Simulation summary

## FeHg13 (space group C2/m)
DFT-PBEsol results
ρ: 13.70 g/cm³
average nearest-neighbor distance: 2.843 Å
unit-cell parameter a: 12.59 Å
length of lattice vector b: 10.48 Å
lattice parameter c: 5.394 Å
lattice parameter β (conventional cell): 114.9 deg

## Hf3CN2 (space group #182), under biaxial strain of +2.4% in the (0001) plane
DFT (r2SCAN) results
D(E) averaged from about 0.4 eV below to about 0.4 eV above EF: 0.265 states/eV per atom
average of the two in-plane principal stresses (tension taken as positive): 14.79 GPa